Relaxed structures from a DFT study of interstitial H in amorphous In2O3 (in cells of 150 atoms)

They can include metastable forms and reference structures, such as a clean host or a free molecule. Learned potentials proposed many of the starting structures, and made any amorphous part.

A periodic cell (1 H, 60 In and 90 O atoms, charge -1), relaxed in HSE06:
151
Lattice="12.4864 0 0 0 12.4864 0 0 0 12.4864" pbc="T T T"
O 1.768 10.861 0.008
In 8.333 3.143 0.289
O 6.184 3.772 0.413
In 11.23 4.925 0.376
In 2.51 0.314 0.519
O 9.03 5.198 0.508
O 4.643 0.076 0.554
O 3.254 4.607 0.668
In 11.798 1.706 0.933
In 2.64 6.567 0.863
O 11.124 6.992 0.921
O 6.7 7.062 1.008
O 9.776 12.318 1.116
In 4.873 2.24 1.203
O 1.33 8.111 1.181
In 8.91 7.229 1.26
O 3.876 9.834 1.622
O 12.418 3.715 1.659
In 10.745 10.556 1.711
O 9.117 9.245 1.818
In 5.842 5.31 1.879
In 5.527 8.615 1.854
O 6.813 11.322 1.918
O 2.861 1.889 2.012
O 8.638 2.605 2.216
O 4.314 6.824 2.232
In 7.996 0.586 2.293
In 1.874 9.915 2.329
In 2.652 3.927 2.544
O 12.21 0.662 2.602
O 2.513 11.906 2.586
In 12.444 7.355 2.693
O 12.299 9.575 2.718
In 4.78 11.786 2.664
O 5.922 1.289 2.809
O 4.714 3.777 2.839
O 1.699 5.855 2.898
H 8.526 6.992 3.15
O 10.957 5.858 3.312
O 7.13 4.878 3.446
In 8.429 9.84 3.628
In 1.572 1.001 3.656
In 12.296 4.317 3.731
O 6.542 8.689 3.658
O 10.335 11.104 3.775
In 8.947 3.92 3.885
O 2.469 8.701 3.948
O 1.578 3.207 4.13
In 3.328 6.848 4.139
O 8.682 0.701 4.221
In 10.735 0.706 4.256
In 6.02 2.825 4.328
O 10.744 3.01 4.38
O 4.617 11.14 4.638
In 7.177 6.692 4.694
O 12.412 7.759 4.796
In 11.649 9.82 4.848
O 5.152 6.42 5.025
O 9.759 8.695 5.002
O 0.018 1.201 5.218
O 0.833 10.991 5.243
In 10.577 6.699 5.273
O 7.673 10.72 5.307
O 7.838 3.076 5.445
O 2.781 1.067 5.482
In 5.86 9.639 5.512
O 8.867 5.569 5.562
O 4.754 3.591 5.746
O 12.075 5.002 5.781
O 2.575 5.699 5.787
In 2.342 9.651 5.784
O 5.996 1.178 5.945
In 2.68 3.205 5.936
In 8.076 0.953 6.247
O 7.263 8.127 6.336
O 4.137 8.717 6.273
In 4.46 12.35 6.394
In 11.519 2.909 6.464
In 0.837 6.602 6.541
In 1.103 0.188 6.614
O 10.207 1.154 6.603
In 8.929 9.774 6.692
In 4.487 5.669 6.878
O 10.969 10.405 7.011
O 1.02 2.844 7.192
O 2.701 11.32 7.153
In 8.325 4.308 7.273
O 11.257 7.288 7.252
O 1.347 8.521 7.255
O 6.498 5.41 7.508
In 5.416 2.674 7.574
O 5.602 10.655 7.55
O 3.535 3.942 7.837
O 8.402 11.817 7.771
O 7.558 2.395 7.943
O 4.148 1.056 8.132
O 10.449 3.908 8.063
In 7.359 7.262 8.222
In 12.074 9.068 8.247
In 10.466 12.257 8.241
In 4.505 8.909 8.304
O 0.022 0.482 8.402
O 3.893 6.937 8.507
O 8.618 9.097 8.636
In 1.681 4.036 8.744
O 0.836 5.932 8.677
O 8.858 5.964 8.793
In 11.052 6.051 8.878
In 7.076 10.752 9.08
In 2.492 11.196 9.151
O 0.642 10.472 9.361
O 6.23 8.541 9.451
O 5.66 2.805 9.738
O 9.674 1.197 9.806
In 7.519 1.73 9.953
In 2.507 6.785 10.004
O 11.289 8 9.976
O 3.847 9.981 9.981
O 10.55 11.008 10.017
In 10.481 3.159 10.102
In 4.397 1.142 10.191
O 0.335 3.194 10.159
O 6.138 12.424 10.222
In 0.568 1.156 10.298
O 2.939 4.737 10.412
O 2.476 0.281 10.474
In 9.563 9.204 10.578
O 8.396 3.521 10.679
O 10.699 5.2 10.743
O 6.36 5.777 10.74
In 8.498 5.627 10.887
O 1.591 8.377 10.911
In 4.979 4.26 11.075
O 8.094 10.796 11.065
In 12.479 10.761 11.245
In 6.16 7.715 11.421
O 8.485 7.677 11.533
In 9.597 12.362 11.495
O 11.789 0.213 11.702
O 3.912 2.453 11.76
O 3.918 7.354 11.777
In 1.766 3.781 11.919
In 12.377 7.723 11.899
In 3.342 9.426 11.949
O 7.758 1.069 12.141
O 0.804 5.696 12.148
O 1.181 1.827 12.341
O 10.544 2.853 12.264
O 5.651 9.54 12.299
O 11.204 9.595 12.313
In 6.47 11.532 12.263

A periodic cell (1 H, 60 In and 90 O atoms, charge -1), relaxed in r2SCAN:
151
Lattice="12.4864 0 0 0 12.4864 0 0 0 12.4864" pbc="T T T"
O 1.822 10.843 0.039
In 8.312 3.253 0.281
O 6.185 3.853 0.418
O 4.668 0.103 0.507
In 2.491 0.34 0.497
In 11.172 4.952 0.469
O 3.208 4.632 0.644
O 8.975 5.306 0.556
In 2.675 6.609 0.808
In 11.756 1.666 0.929
O 11.08 7.046 1.036
O 6.624 7.194 1.099
O 9.89 12.393 1.077
In 4.867 2.282 1.197
O 1.331 8.1 1.154
In 8.835 7.389 1.32
O 3.969 9.782 1.61
O 12.428 3.698 1.653
In 10.882 10.597 1.669
In 5.85 5.35 1.939
O 9.149 9.409 1.88
O 6.915 11.394 1.926
O 2.862 1.88 1.988
In 7.991 0.807 2.072
O 8.809 2.719 2.191
O 4.239 6.758 2.278
In 1.93 9.904 2.268
In 5.528 8.553 2.431
In 2.601 3.914 2.5
O 12.258 0.613 2.583
In 4.798 11.741 2.591
O 2.559 11.895 2.564
In 12.466 7.358 2.677
O 12.355 9.562 2.717
O 5.958 1.344 2.766
O 4.67 3.801 2.84
O 1.566 5.803 2.943
O 10.711 5.628 3.34
O 8.217 7.285 3.425
In 8.397 10.612 3.413
O 7.102 4.768 3.514
In 1.603 0.964 3.661
In 12.306 4.291 3.739
O 10.465 11.141 3.764
In 9.088 4.038 3.855
H 8.801 7.937 3.888
O 2.449 8.643 3.896
O 8.608 0.417 4.044
O 1.587 3.163 4.119
In 10.739 0.721 4.23
In 3.211 6.752 4.156
In 6.067 2.864 4.299
O 10.789 2.911 4.389
O 4.61 11.102 4.574
O 12.424 7.653 4.754
In 11.665 9.769 4.838
O 5.072 6.403 5.005
O 9.836 8.65 5
In 7.12 6.338 5.056
O 0.051 1.171 5.233
O 7.583 10.613 5.249
O 0.848 10.96 5.183
In 10.583 6.654 5.298
In 5.809 9.481 5.342
O 7.944 2.97 5.363
O 2.817 1.044 5.496
O 8.957 5.438 5.684
In 2.337 9.601 5.733
O 4.793 3.586 5.761
O 12.06 4.967 5.788
O 2.543 5.591 5.831
O 5.978 1.156 5.948
In 2.701 3.182 5.916
In 8.061 0.905 6.158
O 4.109 8.624 6.227
O 7.242 8.1 6.318
In 4.488 12.267 6.339
O 10.174 1.094 6.5
In 11.56 2.842 6.478
In 1.101 0.105 6.605
In 0.815 6.557 6.572
In 8.918 9.699 6.605
In 4.465 5.619 6.897
O 10.983 10.398 6.957
O 2.728 11.256 7.054
O 1.062 2.885 7.194
O 1.355 8.483 7.235
In 8.395 4.205 7.329
O 6.589 5.472 7.266
O 11.27 7.293 7.264
O 5.603 10.606 7.466
In 5.381 2.561 7.58
O 8.394 11.766 7.684
O 7.553 2.347 7.923
O 3.599 3.863 7.891
O 10.481 3.856 8.09
O 4.113 0.875 8.221
In 10.455 12.225 8.171
O 12.434 0.625 8.324
In 7.371 7.273 8.255
In 4.507 8.884 8.251
In 12.115 9.127 8.252
O 3.916 6.894 8.511
O 8.642 9.074 8.597
O 0.832 5.941 8.706
In 1.716 4.047 8.762
O 8.854 5.935 8.808
In 11.057 6.068 8.906
In 7.067 10.723 9.031
In 2.691 11.385 9.065
O 0.775 10.644 9.197
O 6.234 8.567 9.445
O 5.673 2.833 9.734
O 9.671 1.181 9.814
O 3.803 9.949 9.893
O 10.655 10.949 9.903
In 7.549 1.737 9.954
In 2.471 6.887 9.982
O 11.301 8.009 9.966
In 10.511 3.175 10.134
O 0.323 3.209 10.155
O 6.219 12.467 10.184
In 0.563 1.141 10.264
In 4.444 1.169 10.283
O 2.902 4.811 10.427
In 9.587 9.217 10.544
O 2.497 0.312 10.56
O 8.392 3.553 10.662
O 6.356 5.861 10.726
O 10.681 5.246 10.797
In 8.494 5.691 10.916
O 1.497 8.483 10.88
O 8.184 10.847 11.028
In 4.954 4.333 11.059
In 0.168 10.651 11.139
In 9.727 12.303 11.446
In 6.148 7.808 11.501
O 8.471 7.751 11.574
O 11.871 0.116 11.67
O 3.891 7.407 11.712
O 3.912 2.526 11.768
In 1.683 3.818 11.916
In 12.34 7.712 11.923
In 3.473 9.526 11.936
O 5.625 9.726 12.061
O 0.732 5.729 12.181
In 6.53 11.578 12.226
O 7.707 1.112 12.287
O 1.139 1.848 12.329
O 10.526 2.875 12.269
O 11.25 9.63 12.264

A periodic cell (1 H, 60 In and 90 O atoms, charge -1), relaxed in HSE06:
151
Lattice="12.4864 0 0 0 12.4864 0 0 0 12.4864" pbc="T T T"
In 8.317 3.262 0.297
O 6.19 3.847 0.435
In 2.522 0.322 0.5
In 11.174 4.959 0.472
O 4.668 0.077 0.574
O 3.175 4.602 0.627
O 8.988 5.314 0.558
In 2.666 6.585 0.789
In 11.815 1.694 0.901
O 11.102 7.042 1.05
O 6.624 7.189 1.117
O 9.875 12.324 1.087
In 4.87 2.276 1.188
O 1.357 8.097 1.17
In 8.83 7.382 1.34
O 12.433 3.701 1.645
O 3.922 9.759 1.593
In 10.857 10.551 1.691
In 5.854 5.341 1.944
O 9.136 9.386 1.929
O 6.91 11.399 1.941
O 2.867 1.869 1.984
In 7.997 0.805 2.071
O 8.783 2.723 2.2
O 4.229 6.732 2.262
In 1.938 9.89 2.316
In 5.488 8.543 2.375
In 2.607 3.903 2.492
O 12.262 0.663 2.57
In 4.803 11.771 2.63
O 2.543 11.883 2.561
In 0.001 7.36 2.664
O 12.366 9.563 2.725
O 5.97 1.357 2.752
O 4.669 3.795 2.818
O 1.568 5.797 2.922
O 10.686 5.574 3.349
O 8.238 7.261 3.447
In 8.404 10.65 3.42
O 7.091 4.774 3.525
In 1.61 0.972 3.651
In 12.303 4.271 3.731
O 10.483 11.133 3.78
In 9.09 4.036 3.855
H 8.797 7.933 3.895
O 8.636 0.409 4.039
O 2.464 8.656 3.95
O 1.602 3.175 4.118
In 3.198 6.751 4.127
In 10.764 0.718 4.215
In 6.078 2.853 4.286
O 10.791 2.898 4.392
O 4.632 11.143 4.597
O 12.402 7.63 4.728
In 11.668 9.757 4.857
O 5.063 6.482 5.014
O 9.852 8.642 5.033
In 7.113 6.328 5.064
O 0.063 1.153 5.218
In 5.789 9.395 5.153
O 7.545 10.556 5.222
O 7.954 2.985 5.347
In 10.578 6.641 5.278
O 0.841 10.934 5.25
O 2.824 1.035 5.471
O 4.795 3.605 5.719
O 8.954 5.447 5.693
O 12.069 4.95 5.772
O 2.54 5.635 5.803
In 2.352 9.624 5.789
O 6.025 1.169 5.907
In 2.717 3.15 5.918
In 8.095 0.952 6.157
O 7.221 8.099 6.318
O 4.156 8.752 6.264
In 4.554 12.264 6.396
O 10.203 1.11 6.524
In 11.561 2.849 6.465
In 1.139 0.14 6.601
In 0.809 6.549 6.553
In 8.882 9.704 6.59
In 4.45 5.66 6.874
O 10.946 10.375 6.991
O 2.733 11.306 7.132
O 1.06 2.848 7.193
O 1.308 8.481 7.207
In 8.416 4.24 7.336
O 6.584 5.472 7.251
O 11.264 7.237 7.262
In 5.439 2.647 7.519
O 5.615 10.706 7.61
O 8.418 11.791 7.655
O 3.572 3.924 7.829
O 7.578 2.398 7.912
O 4.195 1.044 8.098
O 10.494 3.864 8.103
In 7.391 7.282 8.237
In 12.055 9.057 8.227
In 10.463 12.213 8.182
In 4.613 8.925 8.262
O 12.476 0.519 8.351
O 3.937 6.945 8.47
O 8.641 9.103 8.59
In 1.712 4.052 8.731
O 0.842 5.934 8.686
O 8.845 5.94 8.822
In 11.062 6.043 8.916
In 7.118 10.796 9.048
In 2.527 11.182 9.128
O 0.647 10.496 9.288
O 6.277 8.525 9.469
O 5.677 2.889 9.687
O 9.633 1.205 9.821
In 7.525 1.789 9.94
O 3.772 9.861 9.912
In 2.534 6.867 9.954
O 11.268 7.998 9.974
O 10.573 11.003 9.982
In 4.422 1.198 10.146
O 0.334 3.206 10.137
In 10.494 3.171 10.147
O 6.213 0.052 10.214
In 0.596 1.156 10.244
O 2.513 0.3 10.417
O 2.914 4.788 10.409
In 9.558 9.223 10.547
O 8.389 3.56 10.695
O 10.671 5.232 10.795
O 6.362 5.845 10.785
In 8.492 5.7 10.928
O 1.55 8.377 10.916
O 8.127 10.855 11.03
In 4.97 4.311 11.069
In 0.046 10.735 11.198
In 6.146 7.802 11.509
In 9.651 12.358 11.477
O 11.831 0.207 11.647
O 8.478 7.754 11.594
O 3.983 2.471 11.739
O 3.921 7.365 11.735
In 1.666 3.832 11.885
In 12.351 7.711 11.913
In 3.432 9.47 11.95
O 5.598 9.708 12.088
O 0.706 5.712 12.189
In 6.483 11.572 12.236
O 7.745 1.104 12.318
O 1.201 1.839 12.295
O 10.539 2.884 12.28
O 11.242 9.597 12.292
O 1.807 10.878 12.448

A periodic cell (60 In and 90 O atoms), relaxed in r2SCAN:
150
Lattice="12.4864 0 0 0 12.4864 0 0 0 12.4864" pbc="T T T"
O 1.784 10.819 0.037
In 8.319 3.092 0.24
O 6.213 3.841 0.343
In 11.257 4.856 0.312
O 9.053 5.135 0.423
O 4.683 0.03 0.499
In 2.557 0.305 0.507
O 3.331 4.577 0.734
In 11.794 1.624 0.914
In 2.696 6.541 0.9
O 11.15 6.913 0.93
O 6.72 7.137 0.922
In 4.967 2.24 1.147
O 9.823 12.245 1.115
In 8.903 7.1 1.216
O 1.347 8.083 1.151
O 12.385 3.66 1.621
O 3.905 9.833 1.657
In 10.721 10.437 1.696
In 5.999 5.377 1.89
In 5.606 8.669 1.867
O 9.154 9.018 1.945
O 2.992 1.918 2.03
O 6.856 11.128 2.023
In 7.985 0.597 2.168
O 8.399 2.734 2.244
O 4.39 6.84 2.249
In 1.853 9.916 2.275
O 12.211 0.627 2.618
O 2.507 11.915 2.557
In 2.88 3.946 2.669
In 12.462 7.312 2.681
O 12.29 9.527 2.715
In 4.752 11.728 2.652
O 5.883 1.144 2.751
O 5.003 3.795 2.855
O 1.733 5.826 2.9
O 7.79 5.784 3.003
O 10.831 5.774 3.313
In 1.574 1.004 3.636
In 8.348 9.996 3.587
In 9.006 4.133 3.749
In 12.309 4.275 3.682
O 6.606 8.648 3.72
O 10.287 11.081 3.749
O 2.419 8.671 3.892
O 8.609 0.688 4.129
O 1.613 3.186 4.097
In 10.69 0.712 4.229
In 3.398 6.889 4.164
In 6.029 2.556 4.335
O 10.703 2.998 4.343
O 4.548 11.065 4.637
In 7.18 6.759 4.828
O 12.408 7.72 4.774
In 11.598 9.783 4.831
O 5.207 6.22 4.958
O 9.676 8.64 4.971
O 12.483 1.224 5.215
O 7.73 3.326 5.201
O 0.794 10.968 5.196
In 10.606 6.676 5.292
O 7.682 10.787 5.396
O 2.752 1.011 5.478
In 5.85 9.653 5.543
O 8.852 5.657 5.622
O 4.712 3.439 5.685
O 12.099 4.97 5.743
In 2.334 9.629 5.722
O 2.609 5.658 5.758
O 6.014 1.041 5.908
In 2.645 3.154 5.954
In 8.046 0.595 6.181
O 4.127 8.582 6.174
In 11.508 2.853 6.426
O 7.191 8.155 6.443
In 4.397 12.304 6.381
O 10.145 1 6.515
In 0.876 6.558 6.537
In 1.045 0.128 6.596
In 8.927 9.645 6.72
In 4.485 5.605 6.864
O 10.972 10.331 6.993
O 2.663 11.259 7.116
O 1.008 2.822 7.215
In 8.318 4.249 7.167
O 11.304 7.272 7.246
O 1.411 8.485 7.248
In 5.401 2.624 7.534
O 6.486 5.349 7.487
O 5.527 10.616 7.538
O 7.568 2.313 7.748
O 3.555 3.892 7.845
O 8.381 11.711 7.858
O 10.44 3.813 8.016
O 4.136 0.985 8.142
In 4.435 8.842 8.249
In 10.469 12.168 8.223
In 7.319 7.168 8.302
In 12.137 9.036 8.259
O 12.447 0.522 8.373
O 3.894 6.866 8.513
O 0.855 5.889 8.676
O 8.885 5.881 8.735
O 8.625 8.982 8.67
In 1.695 3.98 8.787
In 11.076 6.002 8.85
In 7.03 10.636 9.115
In 2.562 11.211 9.13
O 0.67 10.535 9.306
O 6.186 8.549 9.432
O 5.705 2.766 9.681
O 9.646 1.105 9.803
In 7.558 1.664 9.751
In 2.495 6.747 10.032
O 11.339 7.933 9.969
O 3.891 9.964 9.96
O 10.586 10.928 9.999
In 10.508 3.074 10.065
In 4.447 1.106 10.206
O 0.327 3.15 10.195
O 6.233 12.428 10.195
In 0.587 1.105 10.289
O 2.962 4.692 10.434
O 2.511 0.257 10.511
O 8.386 3.415 10.618
O 6.393 5.795 10.587
In 9.601 9.13 10.576
O 10.72 5.118 10.704
In 8.517 5.552 10.819
O 1.588 8.413 10.868
In 5.023 4.262 11.006
O 8.118 10.728 11.104
In 0.04 10.682 11.229
In 6.164 7.707 11.391
O 8.51 7.601 11.489
In 9.62 12.275 11.493
O 11.809 0.147 11.687
O 3.949 2.447 11.742
O 3.924 7.318 11.755
In 12.411 7.668 11.898
In 3.367 9.41 11.934
In 1.836 3.729 12
O 0.868 5.668 12.121
O 10.497 2.745 12.244
O 5.63 9.546 12.263
O 11.203 9.529 12.297
In 6.495 11.499 12.283
O 7.688 0.95 12.418
O 1.2 1.779 12.365
